Calculations on Sc2S2Se (space group Immm) with DFT (LDA) (remark: without LO-TO splitting) yield a highest-frequency Γ mode without LO–TO splitting of 340 cm-1.